First-principles data

LaCo9In2 [P4/mbm, #127]
functional: PBE
magnetic moment per atom: 1.0 μ_B/atom

NbMoS3Se [P3m1]
functional: PBE+D3(BJ)
density ρ: 5.447 g/cm^3
average nearest-neighbour interatomic distance: 2.453 Å
unit cell dimension a: 3.257 Å
lattice constant c: 12.08 Å
avg. NN distance at the Nb site (6 neighbors): 2.456 Å

AgAsSe2 [R-3m, #166], under 0.5 GPa pressure
functional: r2SCAN
relative change in volume ΔV/V_0: -0.670 %

PtNi3Al4 [P4/mmm, #123], ε_biax = +2% in the (100) plane
functional: r²SCAN+rVV10
density of states within about 0.2 eV of the Fermi energy: 0.405 states/eV per atom